According to DFT-PBEsol, monoclinic SrCaP$_{4}$ in C2 (2 GPa) has a theoretical band gap of 0.00 eV.
At the DFT-r2SCAN level, CoPt3Al12 in P4/mmm (-2.25% biaxial strain in the (001) plane) shows a density of states within about 0.4 eV of the Fermi level of 0.378 states/eV per atom and a mean in-plane stress, positive in tension of -7.049 GPa.
According to DFT-PBEsol, Bi2Si3O9 in P63/m (+2.4% uniaxial strain along [1-100], other dimensions held) has a mean electron mass of 0.84 m_e.
At the MACE-MPA-0 (machine-learned potential) level, tetragonal Ti$_{5}$WRu$_{4}$ in P4/mmm shows a shear modulus (Hill average) of 95.96 GPa, a Young's modulus (Hill average) of 250.4 GPa, an elastic constant C11 of 380.9 GPa, an elastic constant C12 of 131.7 GPa, an elastic constant C13 of 123.6 GPa and an elastic constant C33 of 401.8 GPa.
According to r²SCAN+SOC, cubic Al$_{3}$GeN in Pm-3m (12 GPa) has a density of states within about 0.2 eV of the Fermi level of 0.273 states/eV per atom.
At the HSE12 level, orthorhombic NbPdSi in Pnma (+2% isotropic strain within the (001) plane) shows a theoretical band gap of 0.00 eV.
At the PET-OMat-S (machine-learned potential) level, hexagonal ScPdNiGa in P6$_{3}$mc (remark: without LO-TO splitting) shows a top optical phonon of 224 cm-1.
According to mBEEF, orthorhombic In$_{3}$Al$_{2}$As$_{3}$Sb$_{2}$ in Imm2 has a mean electron mass of 0.05 m_e.
According to optB88-vdW, wurtzite InAs in P6$_{3}$mc (+1% uniaxial strain parallel to [0001]) has an energy relative to the unstrained cell of 0.747 meV/atom and a uniaxial stress, positive in tension of 0.854 GPa.
According to MS-B86bl, D03-ordered Fe$_{3}$Al (-0.75% uniaxial strain parallel to [110]) has a theoretical band gap of 0.00 eV. When unstrained Fe3Al (Fm-3m) is measured, the band gap is 0 eV (metallic, no gap).
According to SevenNet-l3i5 (machine-learned potential), monoclinic NiWSe$_{4}$ in P2/c (+1.5% [100] uniaxial strain, lateral dimensions fixed) has an energy relative to the unstrained cell of 1.652 meV/atom and a uniaxial stress, positive in tension of 1.791 GPa.
At the DFT-PBEsol level, orthorhombic Hg$_{5}$Se$_{3}$Te$_{2}$ in Imm2 shows a volume of 31.2 Å³/atom.
At the DFT-PBEsol level, trigonal Cd$_{5}$MgSSe$_{5}$ in P3m1 shows a hole mass (harmonic mean over directions) of 0.249 m_e, a shear modulus (Hill average) of 15.03 GPa, a Young's modulus (Hill average) of 41.17 GPa, an elastic constant C11 of 73.56 GPa and an elastic constant C12 of 44.71 GPa.
According to DFT-HSE06, monoclinic Pb$_{2}$HgO$_{2}$Cl$_{2}$ in C2/m (+1.2% isotropic strain within the (010) plane) has a theoretical band gap of 3.32 eV.
According to DFT-r2SCAN, trigonal Ga$_{5}$AlP$_{4}$Sb$_{2}$ in P3m1 has a volume of 23.0 Å³/atom.
According to DFT-r2SCAN, monoclinic MoWCoNi$_{2}$Si$_{4}$ in C2 (ordered C2 structure with 0% unlike-atom pairs) has a volume of 13.9 Å³/atom.
At the DFT-HSE06 level, HgMg3STe3 in R3m shows a density of 4.586 g/cm³, a mean distance to the nearest neighbour of 2.671 Å, a lattice constant a of 4.453 Å, a lattice constant c of 43.55 Å and a mean distance from the Mg site to its first shell of neighbours of 2.688 Å.
At the CHGNet 0.3.0 (machine-learned potential) level, orthorhombic Ba$_{3}$Mn$_{2}$O$_{5}$ in Immm (remark: doubtful: it relaxed to a cell whose proportions differ from the given one's by over 8%) shows a volume of 17.9 Å³/atom.
According to PET-OMat-S (machine-learned potential), rhombohedral MgZnPbVO$_{6}$ in R3 has a shear modulus (Hill average) of 44.75 GPa, a Young's modulus (Hill average) of 114.9 GPa, an elastic constant C11 of 172.7 GPa, an elastic constant C12 of 59.13 GPa, an elastic constant C13 of 46.47 GPa and an elastic constant C33 of 152.3 GPa.
According to vdW-DF-cx, Co4Pt in I4/m (spins parallel) has a volume of 11.5 Å³/atom.
According to DFT-HSE06, rhombohedral RbAlBiH in R3m has a volume of 29.2 Å³/atom.
At the DFT-HSE06 level, tetragonal SiO$_{2}$ in I4$_{1}$/amd shows a theoretical band gap of 7.45 eV. In experiments on SiO2 (phase not stated), the band gap is 9.0 eV (300 K).
At the DFT-r2SCAN level, VMoSiGe3 in Cm shows a theoretical band gap of 0.00 eV.
At the DFT-PBEsol level, orthorhombic SrCaNi$_{2}$Al$_{6}$ in Amm2 shows an energy of formation of -0.35 eV/atom.